First-principles data

We ran r2SCAN on an O atom (bonded to 1 In and 3 Zn; 3.50 Å from the defect) at an O vacancy holding two H (charge +2; as one H on metal and a hydroxyl; the missing O was bonded to 2 Ga and 1 Zn; nearest metals Ga at 1.8 Å, Zn at 1.9 Å, Ga at 2.0 Å, Ga at 3.2 Å and Ga at 3.4 Å) in In-Ga-Zn oxide (amorphous, 1:1:4 metal atomic ratio) (remark: not checked against measurements; a learned potential made the glass; without the cell's charged background, about 0.2 eV higher per unit of positive charge; with the core hole its sign may differ) and found that its initial-state O 1s binding-energy shift (relative to its element's mean in the defect-free film) is -0.06 eV and its initial-state O 1s binding-energy shift (relative to the same atom without the defect) is 0.17 eV. We ran CCSD(T)//ωB97X-D3(BJ) on the electron-induced dipolar dissociation of gaseous SiFClI into Cl⁻ and SiFI⁺ (remark: not checked against measurements) and found that its thermochemical threshold energy at 0 K is 8.70 eV. When the reaction In* + F* + CH4(g) → In(CH3)* + HF(g) at a top In atom (originally bonded to 6 F) on (01-12) surface of InF₃ (1.17 nm² cell) is calculated with ωB97M-V//r²SCAN+rVV10 (remark: not checked against measurements), the reaction energy of the ligand's uptake is 1.61 eV. We ran PBEsol ΔSCF on HSE06+D3(BJ) geometries on a Mo atom (bonded to 6 S at 2.39 Å; 3.1 Å into the monolayer MoS2 from the interface) in a stack of amorphous Al2O3 on monolayer MoS2 (remark: atoms' shifts narrowly missed their lab check; one small model of the interface) and found that its core-level Mo 3d binding-energy shift (relative to the mean line inside the monolayer MoS2) is 0.01 eV, its initial-state part of the Mo 3d shift (relative to the mean line inside the monolayer MoS2) is 0.01 eV and its final-state (screening) part of the Mo 3d shift (relative to the mean line inside the monolayer MoS2) is 0.00 eV.